Calculated properties

Q: What does r2SCAN on HSE06 geometries give for Pd on Hf's site in monoclinic HfO2 in P21/c (charge -1, spin 1/2, about C1 symmetry, nucleus: O with 3 Hf at 2.07 to 2.18 Å and 1 Pd at 2.24 Å, 2.24 Å from the atom with the most spin)?
A: The CQ(¹⁷O) is -2.12 MHz and the net unpaired spin inside the atomic Voronoi polyhedron is 0.106 electrons.

Q: What does HSE06 give for gallium replacing zirconium in monoclinic ZrO2 (charge 0, spin 1/2, about C1 symmetry, nucleus: O with 3 Zr at 2.05 to 2.20 Å, 2.73 Å from the atom with the most spin) (remark: a lower, rearranged state exists; the sign means little, as η is near 1)?
A: The CQ(¹⁷O) is -1.18 MHz and the asymmetry of the EFG tensor is 0.98.

Task: estimate the PBEsol on HSE06 geometries result for the scandium-scandium pair (Sc_Hf–Sc_Hf) in ordered Hf0.5Zr0.5O2 in Pc, no. 7 (polar orthorhombic phase, Hf and Zr in alternate (001) planes, charge -1, spin 1/2, about C1 symmetry, nucleus: O with 1 Hf at 2.02 Å, 1 Zr at 2.12 Å and 1 Sc at 2.16 Å, 2.68 Å from the atom with the most spin) (remark: this charge is never the stable one; the sign means little, as η is near 1).
Answer: CQ(¹⁷O) 0.80 MHz

Task: estimate the r2SCAN on HSE06 geometries result for the copper-calcium pair (Cu_i–Ca_Al) in α-Al2O3 in R-3c, no. 167 (charge +2, spin 1, about C1 symmetry, nucleus: O with 1 Cu at 1.92 Å and 4 Al at 1.93 to 2.13 Å, 1.92 Å from the atom with the most spin).
Answer: CQ(¹⁷O) -3.28 MHz and net unpaired spin inside the atomic Voronoi polyhedron 0.157 electrons

Q: What does HSE06 give for the titanium-aluminum pair (Ti_Mg–Al_Mg) in MgO (charge +1, spin 1, about C2v symmetry, nucleus: O with 5 Mg at 2.08 to 2.12 Å and 1 Ti at 2.14 Å, 2.14 Å from the atom with the most spin, mean of 2 alike) (remark: the sign means little, as η is near 1)?
A: The CQ(¹⁷O) is -0.53 MHz and the asymmetry of the EFG tensor is 1.